formula & symmetry & case & theory & remark & result \\
\hline
VHfZrNbO8 & I-4 & - & PBEsol & - & largest atomic spin magnetic moment 1.317 Bohr magnetons \\
SrInCoO4 & P-6 & - & PBE+U & - & largest atomic spin magnetic moment 3.060 Bohr magnetons \\
MnCd$_{2}$S$_{3}$ & I-4m2 & - & optB86b-vdW & - & largest atomic spin magnetic moment 4.004 Bohr magnetons \\
spherocobaltite (CoCO$_{3}$) & - & -1.5% uniaxial strain parallel to [0001] & PBE+U & - & largest atomic spin magnetic moment 2.731 Bohr magnetons \\
Cs6K3MnSb4 & P63/mmc & - & PBE & - & largest atomic spin magnetic moment 3.810 Bohr magnetons \\
Eu$_{3}$BiSb$_{5}$ & P2$_{1}$/m & - & PBE+U & - & largest atomic spin magnetic moment 6.730 Bohr magnetons \\
Rb$_{3}$FeNi$_{2}$F$_{9}$ & P6$_{3}$/mmc & - & r2SCAN & - & largest atomic spin magnetic moment 3.660 Bohr magnetons \\
Cr$_{5}$B$_{2}$Si & I4/mcm & - & PBE & - & largest atomic spin magnetic moment 0.000 Bohr magnetons \\
La$_{3}$FeAl$_{2}$O$_{9}$ & P4/mmm & under biaxial strain of -2% in the (001) plane & PBEsol & doubtful & largest atomic spin magnetic moment 2.057 Bohr magnetons; strain energy 12.23 meV/atom \\
ScBi$_{2}$FeO$_{6}$ & R3 & +4.5% [11-20]/[0001] shear strain & revPBE & not the ground state & largest atomic spin magnetic moment 3.957 Bohr magnetons \\
VMo$_{3}$Se$_{5}$Te$_{3}$ & P3m1 & - & rev-vdW-DF2 & - & largest atomic spin magnetic moment 0.794 Bohr magnetons \\
EuAu$_{5}$Si$_{3}$ & Cmcm & - & PBE+U & - & largest atomic spin magnetic moment 6.740 Bohr magnetons \\
Ca3PtCrO6 & C2/c & - & r2SCAN & - & largest atomic spin magnetic moment 3.630 Bohr magnetons \\
Hf$_{4}$Ni$_{7}$Ge$_{6}$ & Im-3m & - & PBE & - & largest atomic spin magnetic moment 0.000 Bohr magnetons \\
ScIn$_{2}$Mn$_{3}$O$_{9}$ & P-3c1 & - & r2SCAN & - & largest atomic spin magnetic moment 3.670 Bohr magnetons \\
BiRuLa$_{2}$O$_{6}$ & R3 & at 5 GPa & HSE06 & - & largest atomic spin magnetic moment 0.817 Bohr magnetons \\